Computed values

With DFT-r2SCAN, we obtain for YMgGa<sub>4</sub> (P-6m2, no. 187) a V<sub>zz</sub> at the Y nucleus of -2.32 ×10²¹ V/m², an asymmetry parameter η of the Y EFG tensor of 0.00, a V<sub>zz</sub> at the Mg nucleus of -0.57 ×10²¹ V/m², an asymmetry parameter η of the Mg EFG tensor of 0.00, a modulus of the magnesium nuclear quadrupole coupling e²Qq/h of 2.73 MHz and a maximum magnesium nuclear quadrupole resonance (NQR) frequency of 0.818 MHz. With DFT-r2SCAN, we obtain for YSc<sub>3</sub>Ni<sub>4</sub> (R-3m, no. 166) a shear modulus G of 34.9 GPa, a Young modulus of 93.3 GPa, a lateral contraction ratio ν of 0.34, a crystal density of 5.75 g/cm³, a bulk modulus −V(∂P/∂V) of 88.2 GPa and a universal anisotropy of 2.2. Calculations on C<sub>36</sub>H<sub>30</sub>N<sub>4</sub> (P-1, no. 2) with r2SCAN+rVV10 yield a single-crystal elastic constant C11 of 16.3 GPa, a single-crystal elastic constant C12 of 5.0 GPa, a single-crystal elastic constant C13 of 3.8 GPa, a single-crystal elastic constant C22 of 25.6 GPa, a single-crystal elastic constant C23 of 7.0 GPa and a single-crystal elastic constant C33 of 26.2 GPa. With r2SCAN+U, we obtain for Ba<sub>4</sub>CePu<sub>3</sub>O<sub>12</sub> (Cm, no. 8) a net spin moment of 0.6 μB per atom.